[r2SCAN+SOC] orthorhombic Cu2S2Se2SiZn in Fmm2, orthorhombic: σ/τ at zero doping and T = 900 K = 0.0043 ×10¹⁸ per Ω m s